Computed values

DFT-PBE run on ordered PbS0.5Te0.5 in Pm, no. 6 finished: mean nearest-neighbor distance dNN(Pb) = 2.826 angstrom